DFT results

- Al2In2SSe3 in Pm: r2SCAN+D3(BJ) density 4.385 g/cc, mean NN distance 2.433 Å, lattice constant a 6.628 Å, b-axis lattice constant 3.799 Å, cell length c 8.596 Å, ∠(a, c) of the conventional cell 104.8 °
- MgAl2SeS3 in Cm: hybrid DFT (HSE06) density 2.647 g/cc, mean NN distance 2.311 Å, lattice constant a 7.365 Å, b-axis lattice constant 7.458 Å, cell length c 6.811 Å, ∠(a, c) of the conventional cell 121.8 °
- Al3Sc2YN6 in P2/m: DFT-PBEsol density 4.407 g/cc, mean NN distance 2.056 Å, lattice constant a 5.481 Å, b-axis lattice constant 3.083 Å, cell length c 7.668 Å, ∠(a, c) of the conventional cell 90.97 °
- CuMgSrF8 in Cm: DFT-PBEsol density 3.635 g/cc, mean NN distance 1.927 Å, lattice constant a 9.310 Å, b-axis lattice constant 7.358 Å, cell length c 4.595 Å, ∠(a, c) of the conventional cell 108.1 °
- AlCuCo3 in P2/m: DFT-PBEsol density 7.955 g/cc, mean NN distance 2.418 Å, lattice constant a 4.446 Å, b-axis lattice constant 2.546 Å, cell length c 9.994 Å, ∠(a, c) of the conventional cell 99.40 °
- Mg2Ge2SeS2Te3 in Cm: DFT (r2SCAN) density 4.391 g/cc, mean NN distance 2.533 Å, lattice constant a 16.78 Å, b-axis lattice constant 4.019 Å, cell length c 8.104 Å, ∠(a, c) of the conventional cell 95.04 °
- GaIn4BAs6 in Pm: DFT (r2SCAN) density 5.527 g/cc, mean NN distance 2.417 Å, lattice constant a 7.173 Å, b-axis lattice constant 4.106 Å, cell length c 10.10 Å, ∠(a, c) of the conventional cell 90.91 °
- Na2AgAuPb2Se4 in P-1: hybrid DFT (HSE06) density 6.401 g/cc, mean NN distance 2.647 Å, lattice constant a 4.970 Å, b-axis lattice constant 7.297 Å, cell length c 7.880 Å, average distance from Au to its 2 nearest neighbors 2.415 Å